Task: estimate the DFT (LDA) result for monoclinic Mg₃ZnGe₄O₁₂ (No. 5) (remark: doubtful: it includes the strain energy of another functional's geometry).
Answer: formation energy referenced to the C2/c phases of MgGeO₃ and ZnGeO₃ -0.147 meV atom⁻¹